Simulation summary

Compound & Symmetry & System & Functional & Remark & Substitution energy [eV] \\
\hline
hexagonal Au2Ag7 & P-62m, #189 & zinc-for-silver substitution (11-fold site), 1 of 21 replaced & DFT (r2SCAN) & - & -0.20 \\
rhombohedral ScZn2BiO6 & R3, #146 & copper-for-zinc substitution (site 2 of 2), 1 of 8 replaced & r²SCAN+D3(BJ) & doubtful: it includes the strain energy of another functional's geometry & 2.49 \\
orthorhombic Ca2Rh4GaSn3 & C222, #21 & lead-for-tin substitution (4-fold site), 1 of 9 replaced & PET-OMAD-S (machine-learned potential) & - & 1.06 \\
trigonal LaAuZnAs2 & P3m1, #156 & indium-for-zinc substitution, 1 of 9 replaced & DFT (PBEsol) & - & 0.56 \\
monoclinic Pd5Al2 & C2/c, #15 & platinum-for-palladium substitution (12-fold site), 1 of 20 replaced & vdW-DF3-opt2 & doubtful: it includes the strain energy of another functional's geometry & -0.11 \\
cubic Ir2ZnGa & Fm-3m, #225 & germanium-for-gallium substitution, 1 of 8 replaced & PET-OMat-S (machine-learned potential) & - & 0.30 \\
CaTaPd6 & P4/mmm & Cu substituting for Pd (next to 4 Ca and 8 Pd), 1 in 24 & DFT (r2SCAN) & doubtful & 0.81 \\
monoclinic GeSi5 & Cc, #9 & boron-for-silicon substitution (site 3 of 5), 1 of 60 replaced & DFT (LDA) & doubtful: it includes the strain energy of another functional's geometry & 0.65 \\
tetragonal YGaAl2 & P4/mmm, #123 & indium-for-aluminum substitution, 1 of 16 replaced & hybrid DFT (HSE06) & - & 0.13 \\
SiO2 & P21/c & Ga substituting for Si (site 3 of 4), 1 in 16 & rev-vdW-DF2 & doubtful: it includes the strain energy of another functional's geometry & 5.82 \\
IrSn2 & Fm-3m & V substituting for Sn, 1 in 16 & rev-vdW-DF2 & doubtful: it includes the strain energy of another functional's geometry & 0.07 \\
AgZn7Ga4 & P-3m1 & Li substituting for Ag, 1 in 4 & BEEF-vdW & doubtful: it includes the strain energy of another functional's geometry & -0.52 \\
tetragonal MgCo2Sn & P4/mmm, #123 & indium-for-tin substitution, 1 of 8 replaced & PET-OMat-S (machine-learned potential) & - & 0.34 \\
tetragonal ordered Sn0.4Si0.6 & I-4m2, #119 & germanium-for-tin substitution (site 2 of 3), 1 of 12 replaced & DFT (r2SCAN) & - & -0.22 \\
orthorhombic CdHg2S2Se & Cmc2_1, #36 & arsenic-for-selenium substitution, 1 of 6 replaced & r²SCAN+D3(BJ) & - & 1.88 \\
rhombohedral Ta3WO6 & R3, #146 & molybdenum-for-tantalum substitution (site 3 of 3), 1 of 12 replaced & mBEEF & doubtful: it includes the strain energy of another functional's geometry & -0.38 \\
tetragonal MgAg2Sn & P4/mmm, #123 & aluminum-for-tin substitution, 1 of 8 replaced & DFT (r2SCAN) & - & 0.03 \\
rhombohedral ordered In0.5Ga0.5P & R-3m, #166 & cadmium-for-indium substitution, 1 of 8 replaced & DFT (PBEsol) & - & 0.41 \\
α-dicobalt silicide & - & germanium-for-cobalt substitution (site 1 of 2), 1 of 16 replaced & MACE-MPA-0 (machine-learned potential) & - & 0.97 \\
hexagonal aluminum diboride & P6/mmm, #191 & molybdenum-for-aluminum substitution, 1 of 24 replaced & optPBE-vdW & doubtful & -0.83 \\
triclinic Ta2Mo9 & P-1, #2 & hafnium-for-tantalum substitution, 1 of 6 replaced & hybrid DFT (HSE06) & doubtful: it includes the strain energy of another functional's geometry & 0.39 \\
Ti6O7 & C2/m & Se substituting for O (site 3 of 4), 1 in 14 & r²SCAN+D3(BJ)-ATM & - & 5.10 \\
2H-tungsten telluride & - & zirconium-for-tungsten substitution, 1 of 8 replaced & r²SCAN+rVV10 & - & -1.78 \\
rhombohedral LaScAu4In2 & R-3m, #166 & silver-for-gold substitution (14-fold site), 1 of 16 replaced & PET-OMat-S (machine-learned potential) & - & 0.55 \\
trigonal dimolybdenum carbide & P-31m, #162 & iron-for-molybdenum substitution, 1 of 18 replaced & hybrid DFT (HSE06) & - & 0.65 \\
rhombohedral Ti8C5 & R-3m, #166 & aluminum-for-titanium substitution (3-fold site), 1 of 16 replaced & DFT (PBEsol) & - & 0.99 \\
rock-salt BaO & Fm-3m & Cs substituting for Ba, 1 in 27 & PET-OMat-S (machine-learned potential) & - & 2.93 \\
orthorhombic CZGS & - & cadmium-for-copper substitution, 1 of 8 replaced & hybrid DFT (HSE06) & doubtful: it includes the strain energy of another functional's geometry & 1.32 \\
InSiTe3 & P-31m & Rh substituting for In, 1 in 6 & DFT (r2SCAN) & doubtful: it includes the strain energy of another functional's geometry & 0.04 \\
trigonal CdHg3Zn2S6 & P3m1, #156 & magnesium-for-zinc substitution (site 2 of 2), 1 of 6 replaced & DFT (r2SCAN) & - & -1.50 \\
tetragonal NbIr & P4/mmm, #123 & zirconium-for-iridium substitution, 1 of 16 replaced & DFT (PBEsol) & - & 1.45 \\
rhombohedral NiGaF6 & R-3, #148 & zinc-for-gallium substitution, 1 of 4 replaced & DFT (PBEsol) & - & 2.25 \\